triclinic C28H32N2O4S4 (P-1) by r²SCAN+rVV10 => electric field gradient V_zz at N -12.2 ×10²¹ V/m², η_Q(N) 0.12, magnitude of e²qQ/h at the N site 6.03 MHz, highest ν_NQR(N) 4.70 MHz
hexagonal In6PdGe2 (P-62m) by DFT-r2SCAN => average volume of palladium atoms by Bader partitioning 21.4 Å³, average volume of indium atoms by Bader partitioning 22.4 Å³, average volume of germanium atoms by Bader partitioning 24.2 Å³